NH$_2$/H-terminated AlN(10$\bar{1}$0), with one NH$_2$ per surface Al and one H per surface N, reaction N-H* + ZrCp(NMe2)3 → N-Zr(C5H5)(NMe2)2* + HNMe2 (first ligand exchange), 0.93 nm² cell | r²SCAN+rVV10 | length of the new Zr-N bond in the product: 2.08 Å
Cl substituting for Ni at the metastable form of the coincidence interface of Si-terminated NiSi2(111) with N-terminated TiN(111), one solute atom per 0.88 nm², matched at 7:12 surface cells, rotated by 10.9°, TiN strained by -2.8% and -2.8% | r2SCAN meta-GGA (remark: not checked against measurements; an idealized interface, with no sites tried inside the TiN; the clean interface may be only metastable; the solute relaxes over 1 Å off that site) | segregation energy from a substitutional site in bulk NiSi2 (negative if bound) (most stable site): -4.30 eV